Simulation summary

Crystal & System & Method & Cr 3d share of the extra electron's orbital in the relaxed anion [%] & Cr 4s share of the extra electron's orbital in the relaxed anion [%] & C 2p share of the extra electron's orbital in the relaxed anion [%] & Root-mean-square radius of the extra electron's orbital in the relaxed anion [Å] \\
\hline
gaseous CrCpF & name: (cyclopentadienyl)fluorochromium & ωB97M-V//ωB97X-D3(BJ) & 52 & 34 & 9 & 1.7 \\